Calculations on a neutral Va$_\text{Si}$ center (next to 2 Co, 4 Hf and 3 Zr) in Co$_{2}$ZrHf$_{2}$Si$_{3}$ (Cmcm) (48-atom cell, chemical potentials of the pure elements) with r2SCAN meta-GGA yield an energy of formation of 4.1 eV.

Calculations on a neutral Mg$_\text{Se}$ center (5-fold site) in La$_{3}$MgBa$_{3}$Se$_{8}$ (R$\bar{3}$m) (30-atom cell, chemical potentials of the pure elements) with GGA-PBEsol yield an energy of formation of 4.9 eV.

Calculations on a neutral Va$_\text{As}$ center (next to 2 Ga and 2 In) in Al$_{3}$Ga$_{2}$InAs$_{6}$ (Pmm2) (24-atom cell, chemical potentials of the pure elements) with PET-OMat-S+D3(BJ) (machine-learned potential) yield an energy of formation of 2.2 eV.

Calculations on a neutral Ca-on-Ni antisite (site 2 of 4) in Ca3YNi8 (Cm) (36-atom cell, from the pure elements) with r2SCAN+rVV10 yield an energy of formation of 2.4 eV.

Calculations on a neutral Va$_\text{O}$ center (4-fold site) in Ti$_{2}$LaKO$_{6}$ (C2/m) (30-atom cell, chemical potentials of the pure elements) with DFT-LDA (remark: doubtful: it includes the strain energy of another functional's geometry) yield an energy of formation of 6.4 eV.

Calculations on a neutral Va$_\text{Nb}$ center in Al$_{2}$Ru$_{3}$Nb (P4/mmm) (24-atom cell, chemical potentials of the pure elements) with HSE06 hybrid DFT (remark: doubtful: it includes the strain energy of another functional's geometry) yield an energy of formation of 5.5 eV.

With GGA-PBEsol, we obtain for a neutral Xe interstitial in W2N (P63/mmc) (24-atom cell, W-rich) an energy of formation of 17.1 eV.

Calculations on a neutral In vacancy (next to 3 As and 3 Sb) in In5As2Sb3 (C2/m) (30-atom cell, from the pure elements) with GGA-PBEsol yield an energy of formation of 0.5 eV.